First-principles data

According to transition-state theory on r2SCAN+rVV10 (no better than guessing on published processes), the initial uptake of tricarbonyl(trimethylenemethane)ruthenium after the inhibitor (dimethylamino)trimethylsilane (100 Pa; a layer with a one-molecule gap in each cell wherever it stays) on bare Ru(0001) surface relative to the β-Si3N4(0001) surface with OH and NH densities of 6.0 and 6.0 nm⁻² (10 Pa precursor partial pressure) (remark: this method missed its lab check on sticking probabilities; first steps on ideal surfaces, not a film's selectivity; the limits are for a further step that takes 1 s or no time; the slab has a lower form; this approach missed its lab check on selectivity; uptake on Ru(0001) may be too high; uptake on hydroxylated Si3N4 is rough) has a lower limit of log10 of the uptake rate on Ru(0001) over that on hydroxylated Si3N4 (350 °C) of 11.2 and a upper limit of log10 of the uptake rate on Ru(0001) over that on hydroxylated Si3N4 (350 °C) of 12.9.